First-principles data

1. Ca2Fe2As2N (space group C2/m): r2SCAN meta-GGA Bader volume averaged over Ca sites 13.4 Å³, Bader volume averaged over Fe sites 12.4 Å³, Bader volume averaged over As sites 28.7 Å³, Bader volume averaged over N sites 15.3 Å³